First-principles data

SevenNet-l3i5 (machine-learned potential) predicts that IrOSr₆ (P-31m, no. 162) has a Hill shear modulus of 8.08 GPa, an aggregate Young's modulus Y (VRH) of 22.02 GPa, a c11 of 38.32 GPa, a c12 of 20.41 GPa, a c13 of 15.64 GPa and a c33 of 64.80 GPa.
DFT-PBEsol gives GaAl4BP6 (P3m1) (on the lattice of GaAl4BAs6) a Hill shear modulus of 42.63 GPa, an aggregate Young's modulus Y (VRH) of 100.8 GPa, a c11 of 106.8 GPa, a c12 of 31.42 GPa and a c13 of 15.63 GPa.